First-principles data

formula & space group & case & measured & method & remark & result \\
\hline
Hf$_{2}$IrO$_{8}$Ti & Cmm2 & - & - & SevenNet-0 (machine-learned potential) & - & G$_{Hill}$ 75.23 GPa; modulus of elasticity (Hill average) 201.8 GPa; ν$_{H}$ 0.341; v$_{L}$ (polycrystal) 6.077 km/s; transverse wave speed c$_{T}$ in a polycrystalline solid 2.986 km/s; θ$_{D}$ from elastic constants 437.4 K \\
AlNaS$_{3}$SeZn$_{2}$ & Cm & - & - & PET-MAD-S 1.6 (machine-learned potential) & - & θ$_{D}$ from elastic constants 302.0 K \\
SrGa2Si2 & P-3m1 & (11-20) surface, 8.4 Å film & - & HSE06 hybrid DFT & - & ionisation energy 3.44 eV \\
Al$_{2}$N$_{6}$Sc$_{3}$Y & P2/m & neutral Al vacancy, 24-site supercell & - & HISS & - & calculated occupied-unoccupied gap 0.762 eV; net magnetic moment of the simulation cell (spin only) 3 Bohr magnetons; maximum site-projected spin moment 0.653 Bohr magnetons \\
(100)-oriented ordered Ga$_{0.6}$Al$_{0.4}$As surface & I$\bar{4}$m2 & 6.0 Å thick layer & Ga0.6Al0.4As (alloy, F-43m): band gap 1.92 eV (film, 296 K, band-edge photoluminescence peak energy, composition by AES) & DFT (PBEsol) & doubtful: the gap is so narrow that the bands may be crossed or inverted & calculated band gap 0.14 eV \\
Au$_{2}$Ga$_{2}$Sb & P6$_{3}$/mmc & - & - & vdW-DF3-opt2 & - & average DOS within approximately ±0.4 eV of the Fermi level 0.364 states/eV per atom \\
(100)-oriented CSi$_{2}$Sn surface & Fmm2 & 16.5 Å thick layer & - & HISS & - & EA 3.80 eV \\
Lu$_{2}$SnTe & I$\bar{4}$2d & - & - & HSE06 hybrid DFT & - & ΔH$_{f}$ -0.57 eV per atom \\
SrNiCuSi & P-6m2 & neutral Ni-on-Cu antisite, 32-atom cell, from the pure elements & - & DFT (PBEsol) & - & E$_{f}$ -0.40 eV \\
(010)-oriented MgO$_{4}$Os surface & Cmmm & 6.5 Å thick layer & - & r²SCAN+D3(BJ) & doubtful & vacuum work function 6.12 eV \\
Pb8Mg2TeS5Se4 & Amm2 & - & - & r2SCAN meta-GGA & - & CBM effective mass 0.32 m_e \\
GeHfMo & P31m & Sc substituting for Hf, substituted fraction x = 1/9 & - & DFT (PBEsol) & - & substitution energy E$_{sub}$ 0.18 eV \\